Computed values

Compound & Space group & Functional & Bulk modulus [GPa] \\
\hline
La8SiTe7 & Fm-3m, no. 225 & r2SCAN+rVV10 & 59 \\
CuHgZn14 & P-6m2 & r2SCAN+rVV10 & 99 \\
FeHfO3 & Pnma, no. 62 & r2SCAN+U & 137 \\
Ba6Hf4O13 & P4/mmm, no. 123 & r2SCAN meta-GGA & 116 \\
V5B6 & Pmma & r2SCAN meta-GGA & 290 \\
NaNi7Bi & P4/nmm, no. 129 & r2SCAN+rVV10 & 61 \\
YAu3Zn2 & P-3m1, no. 164 & DFT (PBEsol) & 113 \\
La5Au2Bi3Sb2 & R3m, no. 160 & r2SCAN+D4 & 61 \\